Compound	Symmetry	System	measured	Functional	Remark	Result
Sr2Ni4SnSb3	P-4m2, no. 115	neutral Sb vacancy defect (4-fold site), 30-atom cell, from the pure elements	-	MACE-MPA-0 (machine-learned potential)	-	formation energy 2.13 eV
Ta2V3Sn	P63/mmc	Ga substituting for Sn, 25% Ga	-	rev-vdW-DF2	-	density of states within about 0.4 eV of the Fermi level 1.119 states/eV per atom
Sr3SnGe2F18	R32, no. 155	-	-	hybrid DFT (HSE06)	-	energy of mixing from SrSnF6 and SrGeF6 in the P312 structure -2.595 meV/atom
half-Heusler TiPtGe	-	Bi substituting for Pt, 12.5% Bi	-	hybrid DFT (HSE06)	doubtful: the moment doesn't fit the electron count, so bands are partly filled on this k-mesh	computed gap between filled and empty levels 0.000 eV; net spin moment of the cell 3.25 μB; largest spin moment on one atom 0.803 μB
Cu2Au2In5Sn3	Fmm2, no. 42	-	-	MACE-MPA-0 (machine-learned potential)	-	transverse speed of sound in a polycrystal 1.401 km/s; elastic Debye temperature 163.4 K
blossite (copper(II) pyrovanadate)	-	(010)-oriented surface, 15.2 Å film	-	r2SCAN+D3(BJ)	not the ground state	surface energy 0.67 J/m2
nickel disulphide	P21/c, no. 14	atomically thin sheet, 2 layers	-	DFT-LDA	-	ionization energy 5.23 eV
six-layer hexagonal barium ruthenium trioxide	-	K substituting for Ba (site 1 of 2), 1 in 6	-	DFT (PBEsol)	-	density of states within about 0.4 eV of the Fermi level 0.651 states/eV per atom
SrCaAg2	-	(110) slab, about 11 Å thick	-	hybrid DFT (HSE06)	-	density of states within about 0.2 eV of the Fermi level 0.579 states/eV per atom
vanadium diboride	-	(10-11) slab, about 8 Å thick, with Ta for the outermost V	-	DFT (PBEsol)	-	mean distance to the nearest neighbour 1.877 Å; height between the outermost atoms 6.670 Å; distance from a replaced site to the nearest atom of the rest of the film 2.252 Å
ScAl2(11-20) slab	P6/mmm, no. 191	8.9 Å film	bulk ScAl2 (C15 (Cu2Mg type), Fd-3m): band gap 0 eV (a metal, no gap)	DFT-LDA	-	computed band gap 0.00 eV
Ge3Si6C	Imm2, no. 44	neutral Si on the Ge site (site 1 of 3), 50-atom cell, from the pure elements	-	r2SCAN+D3(BJ)-ATM	-	formation energy -0.09 eV
Fe3Pt2Ni7	P-4m2, no. 115	-	-	MACE-MPA-0 (machine-learned potential)	-	bulk modulus 214 GPa
LiLaPd	P-62m, no. 189	-	-	DFT (r2SCAN)	-	density of states within about 0.4 eV of the Fermi level 0.528 states/eV per atom
ZrPt4Pd	Cmcm	(010) surface, 11.9 Å film	-	DFT (PBEsol)	-	work function 4.81 eV
Hf2NbAl	Cmcm	neutral Hf interstitial, 32-atom cell	-	DFT (r2SCAN)	-	density of states within about 0.4 eV of the Fermi level 0.849 states/eV per atom
Y2Ni2Se	R-3m	(10-11) surface, 13.4 Å film	-	BEEF-vdW	doubtful: it includes the strain energy of another functional's geometry	surface energy 1.38 J/m2
PdCrO4(010) slab	Cmmm, no. 65	9.5 Å film	-	TM	doubtful: it includes the strain energy of another functional's geometry	surface energy 1.09 J/m2
Sr2AlBiO6	I4/m	neutral Sr vacancy, 30-atom cell	-	r2SCAN+D4	-	net spin moment of the cell 2 μB; largest spin moment on one atom 0.177 μB
CsTlZn2Sb2	P-3m1, no. 164	neutral Zn vacancy defect, 24-atom cell, from the pure elements	-	vdW-DF-C09	doubtful: it includes the strain energy of another functional's geometry	formation energy 1.21 eV
TiNb2	I4/mmm, no. 139	neutral Nb on the Ti site, 27-atom cell, Nb-rich	-	DFT (PBEsol)	-	formation energy -0.03 eV
Y5Si3	P63/mcm, no. 193	As substituting for Si, 1 in 12	-	DFT (PBEsol)	-	density of states within about 0.4 eV of the Fermi level 0.692 states/eV per atom
Ti3PdAl2	Cmmm, no. 65	-	-	DFT (PBEsol)	-	formation energy -0.49 eV/atom
HgZn4STe4	R3m	(11-20) surface, 8.5 Å film	-	hybrid DFT (HSE06)	-	electron affinity 3.53 eV
InAl4P4Sb	R3m	neutral In-on-Al antisite (site 4 of 4), 40-atom cell, from the pure elements	-	DFT (r2SCAN)	-	formation energy 0.61 eV
AgNiS2(11-20) slab	P63/mmc, no. 194	5.0 Å film	-	DFT (r2SCAN)	-	mean distance to the nearest neighbour 2.229 Å; distance between the film's outermost nuclei 3.373 Å; shortest distance between two atoms 2.168 Å
ThTlTe2Cl	P-1, no. 2	Se substituting for Cl, 1 in 6	-	DFT (r2SCAN)	-	lattice constant a 4.529 Å; lattice constant b 9.258 Å; lattice constant c 9.618 Å; mean distance from the doped site to its nearest neighbour 2.726 Å; change in volume per atom -0.537 %
tetragonal platinum monosulfide	-	Ge substituting for S, 1 in 16	PtS (tetragonal, B17, P42/mmc): band gap 0.64 eV (polycrystal, thermal gap, p-type)	hybrid DFT (HSE06)	-	computed widest gap near the Fermi level 0.582 eV; computed gap between filled and empty levels 0.477 eV; net spin moment of the cell 2 μB; largest spin moment on one atom 0.267 μB
BiSb3Te6	-	(010) slab, about 8 Å thick (on the ordered crystal's own axes), with S for the outermost Te	-	DFT (r2SCAN)	-	ionization energy 5.05 eV
zinc tungsten oxide(010) slab	P21/c, no. 14	9.3 Å film	-	HISS	-	electron affinity 4.05 eV
SnGe5Te6	Pm	neutral Ge vacancy (site 3 of 3), 24-atom cell, from the pure elements	-	DFT-LDA	doubtful: it includes the strain energy of another functional's geometry	formation energy 0.95 eV
Y7ScSi8	C2/m	close pair	-	SevenNet-l3i5 (machine-learned potential)	-	interaction energy of the pair (negative for attraction) -0.028 eV